Computed values

## Pm-3m LaPb$_3$(110)/Pm-3m SrTiO$_3$(110) interface
r2SCAN+rVV10 with HSE06 band edges results
remark: this method failed a lab check: a barrier's change between two metals on one substrate
electron barrier: 0.05 eV
hole barrier: 3.29 eV